Computed values

Within HSE06@PBE, Pb3F5I (Cmc2_1) (strained +3.6% in shear between [010] and [100]) is found to have a calculated band gap of 3.85 eV.